formula; case; theory; remark; core-level Si 2p3/2 binding energy (from the vacuum level of the adsorbate-free surface, calibrated to one measured line) [eV]; core-level Si 2p3/2 binding-energy shift (relative to the substrate's own line) [eV]
(101) face of alpha-cristobalite SiO2 carrying 4.9 hydroxyls per square nanometre as single silanols; "Si atom (in H4NSi; bonded to 2 H and N, and to O of the surface) of the adsorbed product of the step O-SiH2(NEt2)* + NH3 → O-SiH2(NH2)* + HNEt2 (earlier: SiH2(NEt2)2 binds at O-H and loses NEt2 as HNEt2), surface coverage 0.61 nm⁻²"; HSE06 ΔSCF on r2SCAN+rVV10 geometries; "its lab check passed, but had no case like this; the product may have lower forms"; 107.71; -0.98